First-principles data

Crystal	Symmetry	Case	Method	Remark	Computed bandgap energy [eV]	expt.
SeTe	C2/m	-1% biaxial strain in the (001) plane	LDA	doubtful: it relaxed to a cell whose proportions differ from the given one's by over 8%	0.00	unstrained Se0.5Te0.5 (alloy, P3121): optical gap 0.75 eV (approximate, nominal composition, optical absorption)
Au3Pd7	C2/m	-	mBEEF	-	0.00	-
Sr2TeI2	R-3m	-	r²SCAN+D3(BJ)	-	3.18	-
AgCuCdSiTe4	I-4	-	HSE06	-	1.16	-
InGa4P4Sb	R3m	at the lattice parameters of InAl4P4Sb	HSE06	-	0.61	-
beta-acetonitrile (methyl cyanide)	-	+1.5% uniaxial strain parallel to [010]	rVV10	-	6.12	-
PbZnS2	P4/mmm	at the lattice parameters of PbZnSe2	HSE06	-	0.00	-
MgIn2HfO6	R-3	-1% uniaxial strain parallel to [1-100]	TASK	-	4.34	-
FeMnCo2Pt8	P-31m	-	HSE06	-	0.00	-
LuAuP2	P4/nmm	-	HSE06	-	0.00	-
Y4GaAlN6	C2/m	at the lattice parameters of Y4GaScN6	evGW0@r²SCAN	-	1.68	-
tantalum(V) nitride	Cmcm	-1.5% uniaxial strain parallel to [001]	HSE12s	-	2.32	-